When C8H6N2O5W in P-1 is calculated with r²SCAN+rVV10, the electron mass 4° off the a-axis is 0.71 m₀ and the effective electron mass at 9° to the [111] direction is 6.0 m₀.

When SrPbSiS₄ in P2₁/m, monoclinic is calculated with r²SCAN+rVV10, the me* along b is 0.51 m₀, the effective electron mass at 7° to the [101] direction is 1.1 m₀ and the electron mass 20° off the a-axis is 2.2 m₀.

We ran r²SCAN+rVV10 on K₂CdHfSe₄ in P2/m, monoclinic and found that its me* along b is 0.22 m₀ and its conduction-band effective mass along the [101] axis is 1.2 m₀.

We ran r²SCAN on CaSiTeO₆ in P3̄1c, trigonal and found that its effective mass of electrons in the (001) plane is 0.51 m₀ and its electron mass parallel to the c-axis is 1.1 m₀.

We ran r²SCAN+rVV10 on Mo₃Se₂S₄ in P3m1, trigonal and found that its effective mass of electrons in the (001) plane is 0.44 m₀.

When RbK₃In₂Cl₆ in C2/m, monoclinic is calculated with r²SCAN+rVV10, the me* along b is 0.56 m₀, the effective electron mass at 21° to the [101] direction is 0.98 m₀ and the effective electron mass at 21° to the [101̄] direction is 1.8 m₀.

When LaI₂Br in Cmcm, orthorhombic is calculated with r²SCAN+rVV10, the me* along b is 1.7 m₀, the electron effective mass along the a axis is 1.9 m₀ and the electron mass parallel to the c-axis is 2.2 m₀.

We ran r²SCAN+rVV10 on ZnPo in P63mc and found that its effective mass of electrons in the (001) plane is 0.021 m₀ and its electron mass parallel to the c-axis is 0.025 m₀.